Simulation summary

tetragonal TaWRe (space group P4mm)
functional: r²SCAN
average volume per atom: 16.1 Å^3/atom